Computed values

At the derived from the RPA on formation and cohesion (on r2SCAN's orbitals) level, KInO2 (R-3m, rhombohedral) shows a formation energy per oxygen atom in the random phase approximation of -3.70 eV. According to derived from the RPA on formation and cohesion (on r2SCAN's orbitals), diopside (CaMgSi2O6) has a formation energy per oxygen atom in the random phase approximation of -5.41 eV. At the derived from the RPA on formation and cohesion (on r2SCAN's orbitals) level, CaLaMgTaO6 (P2_1, monoclinic) shows a formation energy per oxygen atom in the random phase approximation of -5.64 eV. At the derived from the RPA on formation and cohesion (on r2SCAN's orbitals) level, SrLaMgTaO6 (Pc, monoclinic) shows a formation energy per oxygen atom in the random phase approximation of -5.65 eV. According to derived from the RPA on formation and cohesion (on r2SCAN's orbitals), Sr2YNbO6 (P2_1/c, monoclinic) has a formation energy per oxygen atom in the random phase approximation of -5.62 eV. At the derived from the RPA on formation and cohesion (on r2SCAN's orbitals) level, β-PtO2 (Pnnm) shows a formation energy per oxygen atom in the random phase approximation of -0.78 eV. At the derived from the RPA on formation and cohesion (on r2SCAN's orbitals) level, geikielite (MgTiO3) (R-3, rhombohedral) shows a formation energy per oxygen atom in the random phase approximation of -5.32 eV. According to derived from the RPA on formation and cohesion (on r2SCAN's orbitals), ZnSiO3 ilmenite has a formation energy per oxygen atom in the random phase approximation of -4.10 eV.